DFT results

## Ag2BeSiTe4 in I-4, no. 82
r²SCAN results
refractive indices for light polarised (across c): 3.022
refractive indices for light polarised (along c): 2.991

## BaCaMgSbP in Cmc21
r²SCAN and r²SCAN+rVV10 results
refractive indices for light polarised (along a): 2.858
refractive indices for light polarised (along b): 2.867
refractive indices for light polarised (along c): 2.890